Simulation summary

bare TiN(100) slab, bis(ethylcyclopentadienyl)ruthenium adsorbed on a full inhibitor layer of 2,2,6,6-tetramethyl-3,5-heptanedione (enol) (bound by Hthd → C11H19O2* + ½ H2; 1.7 per nm²), less one molecule per cell,, 1.78 nm² supercell, gas pressure 10 Pa by transition-state theory on rev-vdW-DF2//r2SCAN+rVV10 (remark: not checked against measurements; with estimated vibrations) -> common logarithm of the fraction of sites occupied by the intact molecule at equilibrium at 250 °C, disregarding reactions -3.9
aminated m-HfO2(001) (3.8 μ-NH2 and 3.8 μ-OH per nm²), reaction [C6H5N]H* + HfCl4 → [C6H5N]HfCl3* + HCl at a full inhibitor layer of aniline (bound by aniline + NH2* → C6H6N* + NH3; 3.8 per nm²), less one molecule per cell,, 1.06 nm² supercell, gas pressure 10 Pa by transition-state theory on optB88-vdW//r2SCAN+rVV10 (remark: not checked against measurements; from a constrained structure, not a true saddle; the slab has a lower form; the true top may be higher; with estimated vibrations) -> base-10 logarithm of the unimolecular rate constant from the adsorbed state in s⁻¹ at 250 °C 0.8
bare W(110), bis(acetylacetonato)dioxomolybdenum adsorbed on a full inhibitor layer of (dimethylamino)trimethylsilane (bound by SiMe3(NMe2) → SiC5H14N* + ½ H2; 2.0 per nm²), less one molecule per cell,, 1.48 nm² cell, gas at 10 Pa by transition-state theory on r2SCAN+rVV10 (remark: not checked against measurements; with estimated vibrations) -> common logarithm of the fraction of sites occupied by the intact molecule at equilibrium at 250 °C, disregarding reactions 0.0
dehydrated a-SiO2 (1.4 free OH nm⁻², strained and exposed Si), reaction Ru(EtCp)2 → RuC14H17* + H* (Ru(EtCp)2 = bis(ethylcyclopentadienyl)ruthenium) at a full inhibitor layer of aniline (bound by aniline → C6H6N* + H*; 1.4 per nm²), less one molecule per cell,, supercell area of 1.45 nm² by r2SCAN+rVV10 (remark: not checked against measurements; an unconfirmed saddle; crowded by its periodic images; one patch of a glass that a learned potential made; the slab has a lower form) -> activation barrier relative to the adsorbed state 0.66 eV
(0001)-oriented Ru with a (2×2) superstructure of hcp-bound O (one O per four surface Ru atoms), HfCl4 adsorbed on a full inhibitor layer of butanethiol (bound by BuSH → C4H9S* + ½ H2; 5.7 per nm²), less one molecule per cell,, supercell area of 1.76 nm² by r2SCAN+rVV10 (remark: the reference layer relaxed to a lower form) -> shortest distance from the molecule's Hf to an inhibitor's H 2.84 Å, z-position of the precursor Hf relative to the top heavy atom of the undisturbed layer 2.4 Å, Q_Bader(adsorbate) 0.00 e